Calculated properties

formula; symmetry; system; method; remark; valence band maximum below the vacuum level [eV]
Mg2Cd3SSe4; R3m; (11-20) surface, 8.4 Å film; DFT (r2SCAN); -; 6.2
BaPdO3; C2/m; (110) surface, 9.7 Å film; HISS+SOC; -; 5.7
RaAs2O6; P-31m, no. 162; (10-11) surface plane, 13.9 Å film; hybrid DFT (HSE06); -; 7.6
CsNaCd2Sb2; P-3m1, no. 164; (11-20) surface plane, 12.1 Å film; hybrid DFT (HSE06); doubtful: this k-mesh is coarse for a metal; 3.9
HfSnS4; C2/c, no. 15; two-dimensional (2D) nanosheet, 2 layers; r2SCAN+D3(BJ); -; 7.0
Bi3SbS2Te4; Pm, no. 6; two-dimensional (2D) nanosheet, 2 layers; r2SCAN+D3(BJ); doubtful; 4.9
Pb4SnTe5; Immm, no. 71; (100) surface plane, 4.5 Å film; hybrid DFT (HSE06); -; 4.9
LaPbO2Cl; P21/m, no. 11; (010) surface plane, 8.2 Å film; hybrid DFT (HSE06); -; 5.7
Lu2Te3; Fddd, no. 70; (001) surface plane, 18.9 Å film; SOGGA; -; 4.8
CdHg4S5; Cm, no. 8; (010) surface plane, 6.2 Å film; DFT-PBEsol; -; 5.6
SrSeO3; Pnma, no. 62; (100) surface plane, 18.7 Å film; vdW-DF-cx; -; 5.3
MgSO4; I41/amd, no. 141; (110) surface plane, 11.6 Å film; DFT (LDA); -; 8.3